formula; symmetry; functional; result
GeIrO4; Cmmm; r²SCAN; "C_abs/V of a small sphere in water (400–700 nm) 3.4 μm²/μm³; C_abs/V of a small sphere in water (700–1350 nm) 13 μm²/μm³"
NaAuC₂; P4/mmm; r²SCAN; "energy above the ground-state hull 367 meV atom⁻¹; cohesion energy 4.74 eV/atom; theoretical density 5.60 g/cm^3; SOC-corrected formation energy 0.191 eV/atom"
Y₄PtIn₃; P4/mmm; r²SCAN; "R at λ = 450 nm 55 %; R at λ = 550 nm 52 %; R at λ = 633 nm 52 %; R at λ = 650 nm 51 %"
LaPtAl₃; I4mm; r²SCAN; "elastic modulus c11 160 GPa; elastic modulus c12 49.8 GPa; elastic modulus c13 75.6 GPa; elastic modulus c33 164 GPa; elastic modulus c44 52.5 GPa; elastic modulus c66 48.8 GPa"
CaCo2O4; I41/a; r²SCAN+U; "Co quadrupolar coupling constant CQ (absolute value) 70.3 MHz; highest Co NQR frequency 14.9 MHz; oxygen electric field gradient (Vzz) 6.93 ×10²¹ V/m²; electric field gradient asymmetry η at the oxygen nucleus 0.75; O quadrupolar coupling constant CQ (absolute value) 4.29 MHz; highest O NQR frequency 1.18 MHz"
NaLiSiAs₂; C2/m; r²SCAN shifted to the HSE06 gap; "theoretical absorption onset relative to the band gap 0.31 eV; optical absorption edge at 10 μm⁻¹ (direct transitions only) 2.39 eV; direct-transition absorption coefficient α(589 nm) 3.5 per μm; photovoltaic efficiency limit of a 0.5 μm film from direct optical transitions 14.7 %"
YTa₂Pd₉; P4/mmm; r²SCAN; "yttrium electric field gradient (Vzz) -0.41 ×10²¹ V/m²; electric field gradient asymmetry η at the yttrium nucleus 0.00; tantalum electric field gradient (Vzz) 2.15 ×10²¹ V/m²; electric field gradient asymmetry η at the tantalum nucleus 0.00; Ta quadrupolar coupling constant CQ (absolute value) 164 MHz; highest Ta NQR frequency 35.2 MHz"
YPt₄GaAl₂; R3̄m; r²SCAN; "partial DOS of Y 4d states at EF per eV and Y atom 0.32; partial DOS of Pt 5d states at EF per eV and Pt atom 0.11; partial DOS of Ga 4s states at EF per eV and Ga atom 0.028; partial DOS of Ga 4p states at EF per eV and Ga atom 0.17; partial DOS of Al 3p states at EF per eV and Al atom 0.18"
YMnB4; Pbam; r²SCAN; "elastic modulus c44 183 GPa; elastic modulus c55 183 GPa; elastic modulus c66 228 GPa"
BaHfSe3; Cmcm; r²SCAN+rVV10; "electron effective mass along a 0.18 m_0; me* along c 0.19 m_0"
Pb2MoO3F4; Cc; r²SCAN; "electron occupation of the 6s subshell per lead atom 1.9; occupied Pb 6s band center relative to the valence band maximum -4.22 eV; electron occupation of the 6p subshell per lead atom 0.7; occupied Pb 6p band center relative to the valence band maximum -2.84 eV; electron occupation of the 4d subshell per molybdenum atom 3.3; occupied Mo 4d band center relative to the valence band maximum -3.87 eV"
Ni12AlSb3; P4/mmm; r²SCAN; "electron occupation of the 3d subshell per nickel atom 8.9; occupied Ni 3d band center relative to the Fermi level -2.06 eV; electron occupation of the 3p subshell per aluminum atom 2.4; occupied Al 3p band center relative to the Fermi level -4.31 eV; electron occupation of the 5s subshell per antimony atom 1.6; occupied Sb 5s band center relative to the Fermi level -11.12 eV"